Calculations on a sheet of SnBr2 (P-3m1) (1 layer) with rev-vdW-DF2 yield an electron affinity (EA) of 4.43 eV.

With PET-OMat-S (machine-learned potential), we obtain for CdHg3Se4 (I-42m) a heat of formation of -0.30 eV/atom.

Calculations on the (010) surface of BeZn2S3 (Imm2) (16.5 Å film) with DFT-HSE06 yield an ionization energy of 6.64 eV.

Calculations on a neutral Hg vacancy (site 1 of 4) in Hg8STe7 (Fmm2) (32-atom cell) with SG4 yield a calculated occupied-unoccupied gap of 0.000 eV.